{"formula": "hydroxylated monoclinic HfO2 (001) with a bridging OH density of 7.6 nm⁻²", "case": "reaction O-H* + O-Ta(NtBu)(NEt2)2* → (O)2Ta(NtBu)(NEt2)* + HNEt2 (later ligand exchange; following O-H* + Ta(NtBu)(NEt2)3 → O-Ta(NtBu)(NEt2)2* + HNEt2; the grafted Ta is bonded to two O and one OH of the surface), A_cell = 1.06 nm²", "xc": "rev-vdW-DF2//r²SCAN+rVV10", "remark": "not checked against measurements", "reaction energy (to the separated products) [eV]": 1.46, "reaction energy (to the separated products, at the best site found) [eV]": 0.88, "reaction energy (to the adsorbed products, before desorption) [eV]": -0.13, "desorption energy of the gaseous product [eV]": 1.58}